With LDA+U, we obtain for Cd3Tm (space group Pm-3m) a net magnetization of 0.29 μ_B/atom.
With DFT-HSE06, we obtain for AlFe6NSc (space group P4/mmm) ((2,2) superlattice) a net magnetization of 1.26 μ_B/atom.
Calculations on Al2Co3Ni (space group P4/mmm) with r2SCAN-L yield a net magnetization of 0.41 μ_B/atom.
Calculations on Co4NbTi (space group Pmma) ((2,2) superlattice) with vdW-DF-cx yield a net magnetization of 0.23 μ_B/atom.
Calculations on Co2Fe2NiPt (space group P6mm) ((1,1) superlattice) with DFT (LDA) yield a net magnetization of 1.37 μ_B/atom.
Calculations on HfFeIr2Co2AlGa (space group P-4m2) (1 + 1 superlattice) with DFT-PBEsol yield a net magnetization of 0.72 μ_B/atom.
With SCAN+rVV10, we obtain for FeMn3Ta4 (space group Pmmm) a net magnetization of 0.12 μ_B/atom.
With DFT-r2SCAN, we obtain for BaSrRuNbO6 (space group R-3m) (2 + 2 superlattice) a net magnetization of 0.10 μ_B/atom.